crystal; space group; system; functional; result
ScGaAl₂N₄; Pmm2; under biaxial strain of -1% in the (001) plane; DFT-r2SCAN; "strain energy 1.645 meV/atom; mean in-plane normal stress in the tension-positive convention -2.308 GPa"
Na₂CdSiS₃Te; Cm; -; DFT-HSE06; theoretical electronic band gap 2.3 eV